Calculated properties

Crystal  Symmetry  Case  Functional  Remark  Result
parallel-stacked 6-layer MoS2 with an AbA BcB AbA BcB AbA BcB sequence  -  atomic planes listed from the bottom, A/B/C for anions and a/b/c for cations  optB86b-vdW  not checked against measurements; this method probably binds layers somewhat too strongly  interlayer binding energy (per interface) 25.23 meV/Å²
zinc-blende GaAs  F-43m  Ga on As's site next to Ga on As's site, charge 0, spin 1, about Cs symmetry, nucleus: As with 4 Ga at 2.45 to 2.48 Å, 3.92 Å from the atom with the most spin, mean of 2 alike  HSE06  the ground state is unsure; the isotropic part lacks core polarization; in a test radical the isotropic part was over 25% off the all-electron value  principal ⁷⁵As hyperfine value (smallest in size) 12.5 MHz; principal ⁷⁵As hyperfine value (middle in size) 13.0 MHz; principal ⁷⁵As hyperfine value (largest in size) 33.7 MHz